| formula | space group | system | theory | remark | electron work function [eV] | lab value |
|---|---|---|---|---|---|---|
| (11-20) Ni2Pt7 surface | No. 162 | 7.1 Å thick film | DFT-PBEsol | - | 5.60 | - |
| PtGaSi | - | (101) film, about 10 Å thick (on the ordered crystal's own axes), with Al for the outermost Ga | DFT-PBEsol | - | 4.62 | - |
| (1 0 1) SnAuNi2 surface | No. 139 | 8.8 Å thick film | DFT-PBEsol | - | 4.75 | - |
| (0 1 0) CuPdCa3 surface | No. 11 | 8.3 Å thick film | r2SCAN+SOC | - | 2.93 | - |
| Pt3RhNb | - | (001)-oriented slab, film thickness ca. 8 Å, Miller indices {110} in the underlying tetragonal lattice, Ti substitution at the outermost Nb positions | DFT-r2SCAN | - | 4.95 | - |
| (1 1 1) SnRh3 surface | No. 221 | 9.0 Å thick film | rev-vdW-DF2 | - | 4.94 | - |
| Ta2NiS6 | - | neutral vacant tantalum site (VTa) in a sheet, 27 atoms per supercell | DFT-PBEsol | doubtful | 5.15 | - |
| (0 1 0) chromium disilicide surface | No. 70 | 9.5 Å thick film | DFT-HSE06 | doubtful | 4.51 | CrSi2 (P6222): work function 3.7 eV |